Computed values

PBE+rVV10L gives tetragonal ordered Mg<sub>0.5</sub>Zn<sub>0.5</sub>O (space group No. 115) (+2% biaxial strain in the (100) plane) an effective mass of electrons of 0.25 m₀.

r2SCAN+rVV10 gives rhombohedral ordered Sc<sub>0.5</sub>Al<sub>0.5</sub>N (space group No. 166) an effective mass of electrons of 0.38 m₀.

PBEsol gives rock salt strontium selenide (-2.4% uniaxial strain along [110]) (remark: doubtful) an effective mass of electrons of 0.37 m₀.

LDA gives trigonal cadmium metaarsenate (space group No. 162) an effective mass of electrons of 0.26 m₀.